Computed values

Cs3MnF7 in P4/mbm, anion: F by hybrid DFT (HSE06) => reaction energy for hydrolysis to HF -0.60 eV per H₂O